Q: What does r²SCAN give for V4ReMo3 (Fmmm) (remark: without LO-TO splitting)?
A: The top optical phonon is 312 cm-1.

Q: What does r²SCAN give for L12 CrPd3 (applied [110]–[001] shear of +4.5%) (remark: not the ground state)?
A: The net moment is 0.80 μB/atom.

Task: estimate the GGA-PBEsol result for CaInP (P3m1).
Answer: energy of formation -0.68 eV/atom

Task: estimate the GGA-PBEsol result for MgIn2S4 (I-42m, tetragonal) (remark: without LO-TO splitting).
Answer: top optical phonon 340 cm-1

Q: What does r²SCAN give for CsLiTeCl6 (P312, trigonal)?
A: The energy of formation is -1.40 eV/atom.

Task: estimate the optB86b-vdW result for Rh2PdZn3 (P4/mmm, tetragonal) (at p = 12 GPa).
Answer: density of states within about 0.2 eV of the Fermi level 0.385 states/eV per atom

Task: estimate the HSE result for YScSe2 (P4/mmm, tetragonal).
Answer: lowest optical phonon at the zone centre (negative if imaginary) 48.06 cm⁻¹

Q: What does HSE give for BaCaAgAuBi2 (C2/m, monoclinic)?
A: The calculated band gap is 0.00 eV.

Task: estimate the rev-vdW-DF2 result for CrNb2CN2 (Immm) (+3% biaxial strain in the (010) plane).
Answer: net moment 0.00 μB/atom

Q: What does r²SCAN give for Mg4LiAg2 (R-3m, rhombohedral)?
A: The resistivity from phonons at 300 K (in the basal plane) is 5.930 μΩ cm, the resistivity from phonons at 300 K (along c) is 12.43 μΩ cm, the electron-phonon coupling constant λ is 0.272 and the electrons' mean free path at 300 K is 18.77 nm.

Task: estimate the HSEsol result for GaAlBAs3 (Imm2, orthorhombic).
Answer: calculated band gap 1.30 eV

Task: estimate the DFT-LDA result for Ru2RhAl3 (Cmmm, orthorhombic).
Answer: density of states within about 0.2 eV of the Fermi level 0.669 states/eV per atom